MgNb4O10 (P1, no. 1); r2SCAN meta-GGA; elastic constant (C11): 275 GPa; elastic constant (C12): 123 GPa; elastic constant (C13): 115 GPa; elastic constant (C22): 278 GPa; elastic constant (C23): 99.1 GPa; elastic constant (C33): 243 GPa
Rb4Mg3F10 (I4/mmm, no. 139); r2SCAN meta-GGA; mean Bader charge (Rb): 0.89 e; mean Bader charge (Mg): 1.80 e; mean Bader charge (F): -0.90 e
CaPdIn3 (I4mm, no. 107); r2SCAN meta-GGA; shear modulus: 17.2 GPa; Young's modulus: 47.1 GPa; Poisson ratio: 0.37; density: 6.65 g/cm³; hydrostatic bulk modulus: 58.8 GPa; universal anisotropy index: 0.54
SrAu2Sb (Cmcm); r2SCAN meta-GGA; interband ε2 (3 eV): 13; interband ε2 (5 eV): 5.1
La6GeSe2S3 (C2/m, no. 12); r²SCAN+rVV10; electrons per atom (filled shells, La 5d): 2.0; electrons per atom (filled shells, La 4f): 0.2; band centre from the Fermi level (filled shells, La 4f): -2.33 eV; electrons per atom (filled shells, Ge 4s): 1.3; band centre from the Fermi level (filled shells, Ge 4s): -7.74 eV; electrons per atom (filled shells, Ge 4p): 2.9
Ag14Mn2Te9 (P-1); r²SCAN+rVV10; mean electron effective mass: 0.08 m_e
TiW (Amm2, no. 38); r2SCAN meta-GGA; colour CIELAB (L*): 77; colour CIELAB (a*): 3; colour CIELAB (b*): 2; colour CIELAB (C*): 3
La3Rh2PdSn3 (P-62m, no. 189); r2SCAN meta-GGA; field gradient Vzz (Pd): 0.53 ×10²¹ V/m²; field gradient's asymmetry (Pd): 0.00; quadrupole coupling size (Pd): 8.44 MHz; highest NQR line (Pd): 2.53 MHz; field gradient Vzz (Sn): 11.1 ×10²¹ V/m²; field gradient's asymmetry (Sn): 0.22